Simulation summary

| formula | system | theory | remark | result |
|---|---|---|---|---|
| reaction Co(cyclo[C(CHCH3)CHCHCHCH])(EtCp)* → Co(EtCp)* + cyclo[C(CHCH3)CHCHCHCH]* on Si-terminated CoSi2(111) precovered with 16.1 Si per nm² | 1.49 nm² of surface per periodic cell | rev-vdW-DF2 | this method puts whole depositions too far uphill | reaction energy with each species adsorbed separately -1.30 eV |
| reaction cyclo[CCHCHCHCHCH]* → cyclo[CCCHCHCHCH]* + H* on Ru/Si-terminated CsCl-type RuSi(110) precovered with 12.3 Si per nm² | 0.97 nm² of surface per periodic cell | r2SCAN+rVV10//rev-vdW-DF2 | not checked against measurements; the surface itself rearranges | reaction energy with each species adsorbed separately -0.46 eV |
| dissociation of adsorbed SiH3Cl into SiH2Cl* and H* on Si-terminated Mo3Si(110) bearing 3.0 CO per nm² | 1.35 nm² of surface per periodic cell | optB88-vdW//rev-vdW-DF2 | not checked against measurements | reaction energy with each species adsorbed separately 0.19 eV |
| Zr2Al2O7 in the amorphous state | reaction Al-O + H2 → Al-H + H-O of one molecule with one Al-O bond, mean from a sample of 3 typical bonds | PBE0-D3(BJ) on r2SCAN+rVV10 geometries | the same calculation in r2SCAN+rVV10 missed its lab check on reaction energies; a learned potential made the glass; the search is unsure in glasses with a metal; many such bonds gave no path; at some sites the attacked bond doesn't fully break | reaction energy relative to the gas-phase molecule and the pristine glass (negative = exothermic) 1.15 eV |